First-principles data

1. Al-substituted polar orthorhombic HfO2 with Al on 6.25% of cation sites and 1.56% of the O sites vacant to compensate it, (001) film at 0% biaxial strain, one quasi-random Hf30Al2O63 cell, single domain, axis 1 the long one and 3 along the polarization as counted from fluorite: PBEsol (remark: not checked against measurements) piezoelectric constant d33,f of a clamped film (along its normal) -4.12 pm/V
2. La-substituted polar orthorhombic ZrO2 with La on 6.25% of cation sites and 1.56% of the O sites vacant to compensate it, (001) film at -3% biaxial strain, one quasi-random Zr30La2O63 cell, single domain, axis 1 the long one and 3 along the polarization as counted from fluorite: PBEsol (remark: not checked against measurements; functionals disagree widely) piezoelectric constant d33,f of a clamped film (along its normal) -1.35 pm/V
3. Sc-substituted polar orthorhombic HfO2 with Sc on 6.25% of cation sites and 1.56% of the O sites vacant to compensate it, (111) film at +2% biaxial strain, one quasi-random Hf30Sc2O63 cell, single domain, axis 1 the long one and 3 along the polarization as counted from fluorite: r²SCAN+rVV10 (remark: not checked against measurements) piezoelectric constant d33,f of a clamped film (along its normal) 0.06 pm/V
4. wurtzite ZnO with Mg on 66.7% of the cation sites, (0001) film at -2% biaxial strain, one quasi-random Mg32Zn16O48 cell, single domain: r2SCAN (remark: the same calculation in r2SCAN+rVV10 missed its lab check) piezoelectric constant d33,f of a clamped film (along its normal) 5.74 pm/V
5. wurtzite GaN with Sc on 41.7% of the cation sites, (0001) film at +1% biaxial strain, one quasi-random Ga28Sc20N48 cell, single domain: LDA (remark: the same calculation in r2SCAN+rVV10 missed its lab check) piezoelectric constant d33,f of a clamped film (along its normal) 15.45 pm/V
6. wurtzite AlN alloyed with Y at 16.7% of the cation sites, (0001) film at -1% biaxial strain, one quasi-random Al40Y8N48 cell, single domain: LDA (remark: the same calculation in r2SCAN+rVV10 missed its lab check) piezoelectric constant d33,f of a clamped film (along its normal) 5.89 pm/V
7. wurtzite AlN with Sc on 33.3% of the cation sites, (0001) film at +1% biaxial strain, one quasi-random Al32Sc16N48 cell, single domain: r2SCAN (remark: not checked against measurements) piezoelectric constant d33,f of a clamped film (along its normal) 14.80 pm/V
8. wurtzite ZnO alloyed with Ca at 8.33% of the cation sites, (0001) film at +3% biaxial strain, one quasi-random Zn44Ca4O48 cell, single domain: PBEsol (remark: the same calculation in r2SCAN+rVV10 missed its lab check) piezoelectric constant d33,f of a clamped film (along its normal) 14.07 pm/V
9. Ba-substituted polar orthorhombic Hf0.5Zr0.5O2 with Ba on 3.12% of cation sites and 1.56% of the O sites vacant to compensate it, (001) film at +1% biaxial strain, one quasi-random Zr16Hf15BaO63 cell, single domain, axis 1 the long one and 3 along the polarization as counted from fluorite: r²SCAN+rVV10 (remark: not checked against measurements) piezoelectric constant d33,f of a clamped film (along its normal) -5.14 pm/V
10. Y-substituted polar orthorhombic Hf0.5Zr0.5O2 with Y on 6.25% of cation sites and 1.56% of the O sites vacant to compensate it, (111) film at -1% biaxial strain, one quasi-random Hf15Zr15Y2O63 cell, single domain, axis 1 the long one and 3 along the polarization as counted from fluorite: PBEsol (remark: not checked against measurements) piezoelectric constant d33,f of a clamped film (along its normal) -2.47 pm/V
11. Mg-substituted polar orthorhombic ZrO2 with Mg on 3.12% of cation sites and 1.56% of the O sites vacant to compensate it, (001) film at +3% biaxial strain, one quasi-random Zr31MgO63 cell, single domain, axis 1 the long one and 3 along the polarization as counted from fluorite: r2SCAN (remark: not checked against measurements) piezoelectric constant d33,f of a clamped film (along its normal) -17.90 pm/V
12. Sr-substituted polar orthorhombic ZrO2 with Sr on 6.25% of cation sites and 3.12% of the O sites vacant to compensate it, (111) film at -2% biaxial strain, one quasi-random Zr30Sr2O62 cell, single domain, axis 1 the long one and 3 along the polarization as counted from fluorite: r2SCAN (remark: not checked against measurements; functionals disagree widely) piezoelectric constant d33,f of a clamped film (along its normal) -6.52 pm/V
13. Sr-substituted polar orthorhombic Hf0.5Zr0.5O2 with Sr on 3.12% of cation sites and 1.56% of the O sites vacant to compensate it, (111) film at +1% biaxial strain, one quasi-random Zr16Hf15SrO63 cell, single domain, axis 1 the long one and 3 along the polarization as counted from fluorite: LDA (remark: not checked against measurements) piezoelectric constant d33,f of a clamped film (along its normal) -1.40 pm/V
14. wurtzite GaN alloyed with Sc at 50% of the cation sites, (0001) film at -3% biaxial strain, one quasi-random Ga24Sc24N48 cell, single domain: PBEsol (remark: the same calculation in r2SCAN+rVV10 missed its lab check) piezoelectric constant d33,f of a clamped film (along its normal) 5.94 pm/V
15. Mg-substituted polar orthorhombic Hf0.5Zr0.5O2 with Mg on 3.12% of cation sites and 1.56% of the O sites vacant to compensate it, (001) film at 0% biaxial strain, one quasi-random Zr16Hf15MgO63 cell, single domain, axis 1 the long one and 3 along the polarization as counted from fluorite: PBEsol (remark: not checked against measurements) piezoelectric constant d33,f of a clamped film (along its normal) -3.40 pm/V
16. Al-substituted polar orthorhombic Hf0.5Zr0.5O2 with Al on 6.25% of cation sites and 1.56% of the O sites vacant to compensate it, (001) film at 0% biaxial strain, one quasi-random Hf15Zr15Al2O63 cell, single domain, axis 1 the long one and 3 along the polarization as counted from fluorite: r²SCAN+rVV10 (remark: not checked against measurements) piezoelectric constant d33,f of a clamped film (along its normal) -3.72 pm/V
17. Ba-substituted polar orthorhombic ZrO2 with Ba on 3.12% of cation sites and 1.56% of the O sites vacant to compensate it, (111) film at -3% biaxial strain, one quasi-random Zr31BaO63 cell, single domain, axis 1 the long one and 3 along the polarization as counted from fluorite: r²SCAN+rVV10 (remark: not checked against measurements) piezoelectric constant d33,f of a clamped film (along its normal) -5.20 pm/V
18. wurtzite AlN alloyed with Lu at 16.7% of the cation sites, (0001) film at -1% biaxial strain, one quasi-random Al40Lu8N48 cell, single domain: PBEsol (remark: the same calculation in r2SCAN+rVV10 missed its lab check) piezoelectric constant d33,f of a clamped film (along its normal) 5.75 pm/V
19. Mg-substituted polar orthorhombic Hf0.5Zr0.5O2 with Mg on 6.25% of cation sites and 3.12% of the O sites vacant to compensate it, (111) film at +2% biaxial strain, one quasi-random Hf15Zr15Mg2O62 cell, single domain, axis 1 the long one and 3 along the polarization as counted from fluorite: LDA (remark: not checked against measurements) piezoelectric constant d33,f of a clamped film (along its normal) 4.48 pm/V
20. wurtzite AlN with Zr on 6.25% of the cation sites and compensating vacancies on 2.08% of the cation sites, (0001) film at -1% biaxial strain, one quasi-random Al44Zr3N48 cell, single domain: PBEsol (remark: the same calculation in r2SCAN+rVV10 missed its lab check) piezoelectric constant d33,f of a clamped film (along its normal) 6.82 pm/V
21. wurtzite GaN with Y on 16.7% of the cation sites, (0001) film at -3% biaxial strain, one quasi-random Ga40Y8N48 cell, single domain: r²SCAN+rVV10 (remark: this method missed its lab check) piezoelectric constant d33,f of a clamped film (along its normal) 1.99 pm/V
22. Ca-substituted polar orthorhombic HfO2 with Ca on 3.12% of cation sites and 1.56% of the O sites vacant to compensate it, (111) film at -2% biaxial strain, one quasi-random Hf31CaO63 cell, single domain, axis 1 the long one and 3 along the polarization as counted from fluorite: r2SCAN (remark: not checked against measurements) piezoelectric constant d33,f of a clamped film (along its normal) -3.34 pm/V
23. wurtzite AlN co-doped with Zn (16.7% of cation sites) and Hf (16.7% of cation sites), (0001) film at -2% biaxial strain, one quasi-random Al32Zn8Hf8N48 cell, single domain: r²SCAN+rVV10 (remark: this method missed its lab check) piezoelectric constant d33,f of a clamped film (along its normal) 5.18 pm/V
24. wurtzite AlN alloyed with B at 16.7% of the cation sites, (0001) film at -3% biaxial strain, one quasi-random Al40B8N48 cell, single domain: PBEsol (remark: the same calculation in r2SCAN+rVV10 missed its lab check; linear only in small strains; functionals disagree widely) piezoelectric constant d33,f of a clamped film (along its normal) -2.28 pm/V